Calculated properties

When lanthanum diffusion by exchange with a vacancy in tantalum disilicide in P6$_2$22 (on Si's site, paired with a vacancy of Si) is calculated with PBEsol on r²SCAN geometries (remark: the same calculation in r2SCAN missed its lab check), the Q at fixed vacancy concentration is 0.03 eV. When gallium diffusion by exchange with a vacancy in tantalum carbide in Fm$\bar{3}$m (on C's site, paired with a vacancy of C) is calculated with RPBE on r²SCAN geometries (remark: the same calculation in r2SCAN missed its lab check), the Q at fixed vacancy concentration is 3.14 eV. When Ge migration by the vacancy mechanism in ScAl in Pm-3m (on Al's site, paired with a vacancy of Al) is calculated with optB86b-vdW on r²SCAN geometries (remark: the same calculation in r2SCAN missed its lab check; the whole cell distorts, so it may depend on the cell's size; an upper bound), the Q at fixed vacancy concentration is 2.25 eV. We ran RPBE on r²SCAN geometries on platinum diffusion by exchange with a vacancy in niobium carbide in Fm$\bar{3}$m (on C's site, paired with a vacancy of C) (remark: the same calculation in r2SCAN missed its lab check; the ideal crystal is unstable in this method) and found that its Q at fixed vacancy concentration is 2.85 eV. We ran optB86b-vdW on r²SCAN geometries on Na migration by the vacancy mechanism in Ni2Si in Pnma (on Ni's site, paired with a vacancy of Ni, axes b < a < c) (remark: the same calculation in r2SCAN missed its lab check) and found that its Q at fixed vacancy concentration is 1.14 eV. When rhenium diffusion by exchange with a vacancy in zirconium diboride in P6/mmm (on Zr's site, paired with a vacancy of Zr) is calculated with optB86b-vdW on r²SCAN geometries (remark: the same calculation in r2SCAN missed its lab check; may not be converged with the cell's size), the Q at fixed vacancy concentration is 5.10 eV. When gold diffusion by exchange with a vacancy in niobium nitride in P$\bar{6}$m2 (on Nb's site, paired with a vacancy of Nb) is calculated with r²SCAN (remark: this method missed its lab check), the Q at fixed vacancy concentration is 2.21 eV. When V migration by the vacancy mechanism in WC in P-6m2 (on W's site, paired with a vacancy of W) is calculated with r²SCAN (remark: this method missed its lab check), the Q at fixed vacancy concentration is 3.51 eV. We ran optB86b-vdW on r²SCAN geometries on zirconium diffusion by exchange with a vacancy in tantalum nitride in P$\bar{6}$2m (on Ta's site, paired with a vacancy of Ta) (remark: the same calculation in r2SCAN missed its lab check; may not be converged with the cell's size) and found that its Q at fixed vacancy concentration is 3.74 eV. When Ir migration by the vacancy mechanism in Mo3Si in Pm-3n (on Mo's site, paired with a vacancy of Mo) is calculated with RPBE on r²SCAN geometries (remark: the same calculation in r2SCAN missed its lab check; an upper bound), the Q at fixed vacancy concentration is 1.95 eV. We ran r²SCAN on Ni migration by the vacancy mechanism in MoC in P-6m2 (on Mo's site, paired with a vacancy of Mo) (remark: this method missed its lab check) and found that its Q at fixed vacancy concentration is 2.23 eV. When palladium diffusion by exchange with a vacancy in ruthenium monosilicide in Pm$\bar{3}$m (on Si's site, paired with a vacancy of Si) is calculated with r²SCAN (remark: this method missed its lab check; may not be converged with the cell's size), the Q at fixed vacancy concentration is 3.34 eV. When Os migration by the vacancy mechanism in AuAl2 in Fm-3m (on Al's site, paired with a vacancy of Al) is calculated with r²SCAN (remark: this method missed its lab check), the Q at fixed vacancy concentration is 0.98 eV. When germanium diffusion by exchange with a vacancy in titanium silicon carbide in P6$_3$/mmc (on Si's site, paired with a vacancy of Si) is calculated with optB86b-vdW on r²SCAN geometries (remark: the same calculation in r2SCAN missed its lab check), the Q at fixed vacancy concentration is 0.73 eV. When nickel diffusion by exchange with a vacancy in titanium monosilicide in Pnma (on Ti's site, paired with a vacancy of Ti, axes b < c < a) is calculated with RPBE on r²SCAN geometries (remark: the same calculation in r2SCAN missed its lab check), the Q at fixed vacancy concentration is 2.67 eV. When iridium diffusion by exchange with a vacancy in vanadium nitride in P$\bar{6}$m2 (on V's site, paired with a vacancy of V) is calculated with r²SCAN (remark: this method missed its lab check), the Q at fixed vacancy concentration is 2.13 eV. When scandium diffusion by exchange with a vacancy in ditungsten carbide in P$\bar{3}$1m (on W's site, paired with a vacancy of W) is calculated with PBEsol on r²SCAN geometries (remark: the same calculation in r2SCAN missed its lab check), the Q at fixed vacancy concentration is 3.21 eV. We ran PBEsol on r²SCAN geometries on cadmium diffusion by exchange with a vacancy in Ti$_2$AlC in P6$_3$/mmc (on Al's site, paired with a vacancy of Al) (remark: the same calculation in r2SCAN missed its lab check) and found that its Q at fixed vacancy concentration is 0.72 eV. When Y migration by the vacancy mechanism in NbAl3 in I4/mmm (on Al's site, paired with a vacancy of Al) is calculated with r²SCAN (remark: this method missed its lab check), the Q at fixed vacancy concentration is 1.48 eV. We ran RPBE on r²SCAN geometries on bismuth diffusion by exchange with a vacancy in nickel monoaluminide in Pm$\bar{3}$m (on Al's site, paired with a vacancy of Al) (remark: the same calculation in r2SCAN missed its lab check; an upper bound) and found that its Q at fixed vacancy concentration is 1.28 eV. We ran optB86b-vdW on r²SCAN geometries on bismuth diffusion by exchange with a vacancy in platinum dialuminide in Fm$\bar{3}$m (on Al's site, paired with a vacancy of Al) (remark: the same calculation in r2SCAN missed its lab check) and found that its Q at fixed vacancy concentration is 0.45 eV. We ran PBEsol on r²SCAN geometries on lithium diffusion by exchange with a vacancy in tantalum diboride in P6/mmm (on Ta's site, paired with a vacancy of Ta) (remark: the same calculation in r2SCAN missed its lab check) and found that its Q at fixed vacancy concentration is 6.37 eV. We ran RPBE on r²SCAN geometries on magnesium diffusion by exchange with a vacancy in diniobium nitride in P$\bar{3}$1m (on Nb's site, paired with a vacancy of Nb) (remark: the same calculation in r2SCAN missed its lab check) and found that its Q at fixed vacancy concentration is 3.04 eV. We ran optB86b-vdW on r²SCAN geometries on hafnium diffusion by exchange with a vacancy in molybdenum mononitride in Pnma (on Mo's site, paired with a vacancy of Mo, axes b < c < a) (remark: the same calculation in r2SCAN missed its lab check; the perfect host can distort, which makes this less sure; a structure wasn't relaxed in its final electronic state) and found that its Q at fixed vacancy concentration is 2.78 eV.